DFT results

Within r2SCAN, Ti3Cr2Tc2 (R-3m) is found to have an average energy of a set of vacancies of 2.40 eV.

SnWO4 (Pnma) was studied in r2SCAN, where its mass density equals 5.66 g/cm³ and its E_coh equals 5.75 eV/atom.

Within r2SCAN, Mg5In2Ga4O8(PO4)4 (C2/m) is found to have a bulk elastic modulus of 137 GPa.

Within r2SCAN, Co2ThSi2 (I4/mmm) is found to have a cell volume per atom of 16 Å^3/atom.

Cr4O5F2 (P-1) was studied in r²SCAN+U+rVV10, where its mass density equals 4.74 g/cm³ and its decomposition energy ΔEd (compound minus competing phases) equals 80 meV atom⁻¹.

MgAgAsS3 (P213) was studied in r2SCAN, where its bulk elastic modulus equals 38 GPa.

Within r²SCAN+rVV10, the (21-30) surface of LaTeF (P63/mmc) is found to have a γ_surf of 0.8 J/m^2.

SnSc3KS6 (P21/m) was studied in r²SCAN+rVV10, where its formation energy from the elements equals -1.8 eV/atom.